| compound | space group | system | theory | bulk modulus [GPa] |
|---|---|---|---|---|
| rhombohedral InAlAsSb | R3m | fixed InGaAsSb cell | PBE | 49 |